Calculated properties

We ran r²SCAN molecular dynamics on the recoil ejection of H2O from the surface of reconstructed a-Al2O3 surface with OH (1.923 eV center-of-mass recoil of H2O along the outward normal, with its O atom 1.98 Å below the highest atom and 1 O-Al bond to the substrate, cell area 1.11 nm², T = 0 K, one trajectory) (remark: may be off, as the trajectory didn't conserve energy well; a learned potential made the glass) and found that its spin magnetic moment within the atom-centered spheres of the H2O at 206.8 fs into the trajectory is 0.00 μB.